Computed values

Within ωB97X-D3(BJ), gaseous Ir(Me-amd)(cod)⁺ (doublet, cation of: (1,5-cyclooctadiene)(N,N'-dimethylacetamidinato)iridium) is found to have a center–ligand internuclear distance R(Ir–N) of 2.033 angstrom, a center–ligand internuclear distance R(Ir–C) of 2.164 angstrom, a N–Ir–N valence angle of 64 deg and a N-Ir-cod angle of 148 degrees.
Within ωB97X-D3(BJ), gaseous Ir(iPr-amd)(CO)2 (name: dicarbonyl(N,N'-diisopropylacetamidinato)iridium) is found to have a center–ligand internuclear distance R(Ir–N) of 2.088 angstrom, a center–ligand internuclear distance R(Ir–C) of 1.854 angstrom, a C–Ir–C valence angle of 90 deg, a min ∠C-Ir-N of 103 deg, a maximum C-Ir-N angle of 166 deg and a N–Ir–N valence angle of 63 deg.